Ge on Al's site next to Hf on Al's site in wurtzite AlN (P63mc) (charge +1, spin 1/2, about C1 symmetry, nucleus: N with 2 Al at 1.87 to 1.88 Å, 1 Ge at 1.94 Å and 1 Hf at 2.05 Å, 1.94 Å from the atom with the most spin) was studied in DD-PBE0 on HSE06 geometries (remark: this charge is never the stable one; the sign means little, as η is near 1), where its quadrupolar coupling constant CQ for nitrogen-14 equals 1.72 MHz.
Within r2SCAN on HSE06 geometries, the Al(B)-Be(B) complex in h-BN (No. 194) (at the measured lattice, charge 0, spin 1/2, about C1 symmetry, nucleus: N with 2 B at 1.42 Å and 1 Al at 1.77 Å, 2.7 Å from the atom with the most spin) is found to have a quadrupolar coupling constant CQ for nitrogen-14 of -1.63 MHz and a Voronoi atomic spin population ρ of 0.064 electrons.